Calculated properties

| Formula | Symmetry | Case | Functional | WF [eV] |
|---|---|---|---|---|
| Zn2Lu(110) surface | #74 | 9.1 Å film | r2SCAN+SOC | 3.52 |